compound, symmetry, case, method, remark, surface energy [J/m²]
(001) Al12Si surface, #204, 3.8 Å thin film, DFT (r2SCAN), -, 0.97
(11-20) BaSrAg2Zn2 surface, #164, 4.6 Å thin film, hybrid DFT (HSE06), doubtful: it includes the strain energy of another functional's geometry, 0.61
(100) Ag3Sn surface, #139, 8.4 Å thin film, r²SCAN+D3(BJ)-ATM, -, 1.02
(001) MnIr4 surface, #87, 5.7 Å thin film, hybrid DFT (HSE06), not the ground state; doubtful: it includes the strain energy of another functional's geometry, 2.96
(10-10) CaAu2In surface, #194, 4.1 Å thin film, DFT (r2SCAN), -, 0.99
(010) HfNiSi3 surface, #65, 10.1 Å thin film, HISS, doubtful: it includes the strain energy of another functional's geometry, 2.25
(001) YSc2N3 surface, #129, 13.8 Å thin film, DFT (r2SCAN), -, 0.85
(001) Pt5Cu6Zn surface, #71, 11.4 Å thin film, PET-OMat-S (machine-learned potential), -, 1.70
(11-20) corundum-type V2O3 surface, #167, 7.2 Å thin film, PET-OMat-S (machine-learned potential), -, 1.40
Pd8AuZn2, C2/m, "(001) surface, 11.8 Å film", hybrid DFT (HSE06), doubtful: it includes the strain energy of another functional's geometry, 1.54
(100) SnS surface, #87, 11.1 Å thin film, PET-OMAD-S (machine-learned potential), -, 0.11
MgLa2P2, P4/mbm, "(101) surface, 10.6 Å film", hybrid DFT (HSE06), doubtful: it includes the strain energy of another functional's geometry, 1.44
(110) BaZn surface, #221, 16.9 Å thin film, PET-OMat-S (machine-learned potential), -, 0.32
(110) IrRhNi2Al4 surface, #123, 4.1 Å thin film, N12, doubtful: it includes the strain energy of another functional's geometry, 2.08
(100) LaAg2Si2 surface, #139, 6.4 Å thin film, SCAN+rVV10, doubtful: it includes the strain energy of another functional's geometry, 1.55
Zr2NiCu, P21/m, "(100) surface, 9.9 Å film", HSEsol+SOC, doubtful: it includes the strain energy of another functional's geometry, 2.18
(110) NiAu4 surface, #87, 4.5 Å thin film, MACE-MPA-0 (machine-learned potential), -, 0.97
(100) MgZn3O4 surface, #139, 10.6 Å thin film, mBEEF, doubtful: it includes the strain energy of another functional's geometry, 0.65
(10-10) Hf3C2N surface, #164, 8.4 Å thin film, DFT (r2SCAN), -, 4.11
(10-10) Ni2H surface, #164, 10.9 Å thin film, hybrid DFT (HSE06), doubtful: it includes the strain energy of another functional's geometry, 0.61
(110) HfAu2Zn surface, #225, 9.2 Å thin film, r²SCAN+SOC, -, 1.41
(10-10) Nb6C5N surface, #162, 4.6 Å thin film, PET-OMat-S (machine-learned potential), -, 2.97
(11-20) Hf3ZrBi2P2 surface, #156, 3.8 Å thin film, DFT (r2SCAN), -, 1.04
(100) FePtNi2 surface, #119, 5.4 Å thin film, r²SCAN+rVV10, -, 2.77